When BiThO3F (space group P4/nmm) is calculated with r2SCAN, the D_calc is 9.51 g/cm3, the formation energy with respect to competing phases is 41 meV atom⁻¹ and the cohesive energy (E_coh) is 5.97 eV atom⁻¹.
When SnBa3S4 (space group Pm-3m) is calculated with HSE06, the calculated minimum direct band gap is 1.40 eV.
When AuTlSe2 (space group P4/mbm) is calculated with HSEsol, the magnetic moment per atom is 0.00 μB/atom.
When Cs4I3Cl (space group P4/mmm) is calculated with r2SCAN+rVV10, the ΔHf is -1.92 eV atom⁻¹.
When CaNa4P2 (space group R-3m) is calculated with r2SCAN, the D_calc is 2.05 g/cm3, the formation energy with respect to competing phases is 68 meV atom⁻¹ and the cohesive energy (E_coh) is 2.51 eV atom⁻¹.
We ran r2SCAN on Ag4RbAs2 (space group P63/mmc) and found that its ΔHf is -0.14 eV atom⁻¹.
When Bi2AuNa5 (space group Pmm2) is calculated with r2SCAN+rVV10, the average volume per atom is 29.6 Å³ per atom.
When Bi2Se2S (space group P3m1) is calculated with r2SCAN+D4, the average volume per atom is 28.8 Å³ per atom.
We ran r2SCAN on ThIr2Al2 (space group P4/nmm) and found that its G is 32 GPa and its Young's modulus is 90 GPa.
We ran HSE06 on HfThBa2O6 (space group R-3) and found that its calculated minimum direct band gap is 6.03 eV.
When KLi2NbO4 (space group I-42m) is calculated with r2SCANh, the calculated minimum direct band gap is 6.78 eV, the D_calc is 3.30 g/cm3 and the formation energy with respect to competing phases is 57 meV atom⁻¹.
When SnHgNa2 (space group F-43m) is calculated with r2SCAN, the average volume per atom is 23.6 Å³ per atom.
We ran PBE on RhTe6Br3 (space group R-3c) (no spin) and found that its ΔHf is -0.28 eV atom⁻¹.
We ran PBE on dichlorodioxomolybdenum(VI) (MoO2Cl2) (space group Pnma) and found that its calculated minimum direct band gap is 2.35 eV.
We ran r2SCAN+D4 on BiClF8 (space group P2/c) and found that its D_calc is 4.21 g/cm3 and its formation energy with respect to competing phases is 10 meV atom⁻¹.
We ran r2SCAN linear response on Fe3Ni6Si3O16 (space group C2) (transition: Curie) and found that its linear-response mean-field estimate of the Curie point is 663 K, its paramagnetic Curie temperature θp from linear-response theory is -164 K and its magnon band width W_mag (linear-response method) is 155 meV.
When Bi5Li4Na5S12 (space group P3m1) is calculated with r2SCAN+rVV10, the average volume per atom is 22.0 Å³ per atom.
When PtCoO4 (space group P2/m) is calculated with r2SCAN, the calculated electronic band gap is 0.00 eV.
We ran G0W0 from r2SCAN on Ca2Ba2As2O (space group I4/mmm) and found that its G0W0-corrected r2SCAN minimum direct band gap is 1.53 eV and its smallest vertical gap minus band gap by single-shot GW on r2SCAN orbitals is 0.00 eV.
We ran r2SCAN+U fit to orders, Monte Carlo on PdMnTl2F6 (space group P4/mmm) and found that its Néel temperature from energy mapping is 507 K.
When Ir2SbAsTe2 (space group P21) is calculated with HSE06, the calculated minimum direct band gap is 1.60 eV.
When TlKF4 (space group I41/a) is calculated with PBE, the D_calc is 5.06 g/cm3, the formation energy with respect to competing phases is 40 meV atom⁻¹ and the cohesive energy (E_coh) is 3.40 eV atom⁻¹. Experimentally, TlKF4 (P31) has a density of 5.65 g/cm³ (measured density).
When FeRb2Cl6 (space group I4/mmm) is calculated with PBE, the D_calc is 2.84 g/cm3, the formation energy with respect to competing phases is 24 meV atom⁻¹ and the cohesive energy (E_coh) is 2.97 eV atom⁻¹.
We ran PBE on BiHfMg (space group P4/nmm) and found that its D_calc is 9.34 g/cm3, its formation energy with respect to competing phases is -70 meV atom⁻¹, its cohesive energy (E_coh) is 3.73 eV atom⁻¹ and its Fermi-level density of states is 0.28 per eV per atom.
When NiTa5Si2 (space group I4/mcm) is calculated with r2SCAN, the ΔHf is -0.50 eV atom⁻¹.
We ran r2SCAN on PtThSi (space group P63/mmc) and found that its ΔHf is -1.25 eV atom⁻¹.
When Al3Au2Cu4Mn3 (space group P-3m1) is calculated with r2SCAN, the D_calc is 8.79 g/cm3, the formation energy with respect to competing phases is 46 meV atom⁻¹, the cohesive energy (E_coh) is 3.84 eV atom⁻¹ and the Fermi-level density of states is 0.33 per eV per atom.
When Cs6PtSeI2 (space group P4mm) is calculated with r2SCAN+rVV10, the formation energy with respect to competing phases is 55 meV atom⁻¹.
When OsAsTe (space group P21/c) (start: r²SCAN) is calculated with G0W0 from r2SCAN, the G0W0-corrected r2SCAN minimum direct band gap is 1.84 eV and the smallest vertical gap minus band gap by single-shot GW on r2SCAN orbitals is 0.18 eV.
When aluminium monoxycarbide (Al2CO) (space group Pna21) is calculated with PBE, the G is 83 GPa and the Young's modulus is 209 GPa.
We ran HSE06 on spinel MnFe2O4 (space group Fd-3m) and found that its calculated minimum direct band gap is 1.64 eV, its D_calc is 4.97 g/cm3 and its formation energy with respect to competing phases is -37 meV atom⁻¹. In the lab, MnFe2O4 (Fd-3m) shows a density of 5.1 g/cm³ (jacobsite).
When TlGaSe2 (space group I-4m2) is calculated with r2SCAN, the ΔHf is -0.64 eV atom⁻¹.